First-principles data

monoclinic Y2CF [No. 10] by r2SCAN -> elastic stiffness constant C44 66.8 GPa, elastic stiffness constant C55 51.0 GPa, elastic stiffness constant C66 39.4 GPa, elastic stiffness constant C15 -1.2 GPa, elastic stiffness constant C25 -0.8 GPa, elastic stiffness constant C35 -4.9 GPa
monoclinic Pb5Bi17O43P5 [No. 8] by r2SCAN shifted to the HSE06 gap -> index of refraction along a at a wavelength of 589 nm 2.24, n (E ∥ b, λ = 589 nm) 2.26, refractive index at 589 nm normal to the ab plane 2.26
SrIrGa4 [Pmma] by r2SCAN -> elastic stiffness constant C11 123 GPa, elastic stiffness constant C12 68.4 GPa, elastic stiffness constant C13 38.2 GPa, elastic stiffness constant C22 134 GPa, elastic stiffness constant C23 47.1 GPa, elastic stiffness constant C33 101 GPa
monoclinic Cu3Bi2O8 [No. 14] by r2SCAN+U -> electric field gradient (EFG) Vzz at bismuth nuclei 21.8 ×10²¹ V/m², EFG asymmetry parameter η at the Bi site 0.50, magnitude of CQ(Bi) 222 MHz, highest Bi NQR frequency 36.3 MHz
weberite-type NbGd3O7 [No. 63] by r2SCAN shifted to the HSE06 gap -> index of refraction along a at a wavelength of 589 nm 2.18, n (E ∥ b, λ = 589 nm) 2.18, refractive index along the c axis at 589 nm 2.14
orthorhombic W3V4Ta [No. 47] by r2SCAN -> λ_dip (reflectance) 410 nm, reflectance at the dip 52 %
hexagonal Y5Sb3 [No. 193] by r2SCAN+rVV10 -> Y 4d contribution to N(EF) in states per eV per Y atom 0.86, Sb 5s contribution to N(EF) in states per eV per Sb atom 0.006, Sb 5p contribution to N(EF) in states per eV per Sb atom 0.071
Li6Ho(BO3)3 [P21/c] by r2SCAN -> elastic stiffness constant C46 7.9 GPa